First-principles data

According to r2SCAN, an As_Fe center in FeAl6 intermetallic in #63 (1 of 4 replaced) has a lattice constant a of 7.534 Å, a lattice constant b of 6.575 Å, a lattice constant c of 8.652 Å, a mean distance from the doped site to its 10 nearest neighbours of 2.787 Å and a change in volume per atom of 4.699 %. According to PBEsol, a Hf_Co center in β-CoGa (1 of 16 replaced) has a lattice constant a of 2.879 Å, a mean distance from the doped site to its 8 nearest neighbours of 2.657 Å and a change in volume per atom of 4.159 %. At the r2SCAN level, a Si_Sn center in atokite (Pd3Sn) (1 of 8 replaced) shows a lattice constant a of 3.984 Å, a mean distance from the doped site to its 12 nearest neighbours of 2.759 Å and a change in volume per atom of -1.394 %. According to r2SCAN, Ta2NbW5 intermetallic in #115 has a lattice constant a of 4.536 Å and a lattice constant c of 6.423 Å. At the r2SCAN level, a W_Ti center (site 1 of 2) in hafnium zirconium titanium silicide HfZrTi2Si8 in #6 (1 of 4 replaced) shows a lattice constant a of 7.193 Å, a lattice constant b of 3.606 Å, a lattice constant c of 7.316 Å, a mean distance from the doped site to its 10 nearest neighbours of 2.715 Å and a change in volume per atom of -0.488 %. According to r2SCAN, an O_N center in Hf4ZnN2S in #187 (1 of 8 replaced) has a lattice constant a of 3.271 Å, a lattice constant c of 12.84 Å, a mean distance from the doped site to its 6 nearest neighbours of 2.297 Å and a change in volume per atom of -0.019 %. According to r2SCAN, Cd substituting for Ga (site 1 of 3) in Y2AuZn3Ga4 in C222 (1 in 12) has a lattice constant a of 5.874 Å, a lattice constant b of 5.878 Å, a lattice constant c of 10.71 Å, a mean distance from the doped site to its 4 nearest neighbours of 2.619 Å and a change in volume per atom of 1.050 %. At the r2SCAN level, an As_Si center in cobalt nickel silicide CoNi3Si8 in #69 (1 of 16 replaced) shows a lattice constant a of 7.590 Å, a lattice constant b of 7.607 Å, a lattice constant c of 10.81 Å, a mean distance from the doped site to its 4 nearest neighbours of 2.371 Å and a change in volume per atom of 2.090 %. According to r2SCAN, a Se_P center in barium magnesium phosphide BaMg2P2 in #139 (1 of 18 replaced) has a lattice constant a of 4.242 Å, a lattice constant c of 13.44 Å, a mean distance from the doped site to its 4 nearest neighbours of 2.680 Å and a change in volume per atom of 0.194 %. At the PBEsol level, a Ti_Ca center in CaMg2La intermetallic in #225 (1 of 8 replaced) shows a lattice constant a of 7.764 Å, a mean distance from the doped site to its 8 nearest neighbours of 3.191 Å and a change in volume per atom of -2.687 %. At the r2SCAN level, Sc2PdAg intermetallic in #123 shows a lattice constant a of 3.351 Å, a lattice constant c of 6.733 Å, a density of 6.682 g/cm³, a mean distance to the nearest neighbour of 2.883 Å and a shortest distance between two atoms of 2.858 Å. At the r2SCAN level, Sn5Ge3Si4 in P1 shows a lattice constant a of 4.210 Å, a lattice constant b of 7.322 Å and a lattice constant c of 11.18 Å.